Formula & Space group & System & Method & Result \\
\hline
tetragonal cesium cobalt iron oxide CsCoFeO$_{4}$ & No. 82 & transition: Curie & r2SCAN linear response, mean field & mean-field Curie temperature from linear-response theory 2416 K \\
orthorhombic manganese iron beryllium boride MnFeBeB & No. 26 & transition: Curie & PBE linear response, mean field & mean-field Curie temperature from linear-response theory 1642 K \\
monoclinic cesium cobalt oxide Cs$_{3}$Co$_{2}$O$_{5}$ & No. 6 & transition: Curie & r2SCAN+U linear response & mean-field Curie temperature from linear-response theory 933 K; Weiss temperature from linear-response exchange parameters -922 K; magnon bandwidth from linear-response theory 136 meV \\
Sr2FeRhO6 & P4/mmm & transition: Curie & r2SCAN linear response, mean field & mean-field Curie temperature from linear-response theory 891 K \\